First-principles data

Rh3Ir [No. 123]
functional: r2SCAN
formation energy: -0.01 eV per atom

Mg2Pd2Al [No. 71]
functional: r2SCAN
formation energy: -0.65 eV per atom

LaPt2Ge [No. 62]
functional: r2SCAN
formation energy: -1.06 eV per atom

Na2HgCl4 [No. 65]
functional: r²SCAN+rVV10
formation energy: -1.58 eV per atom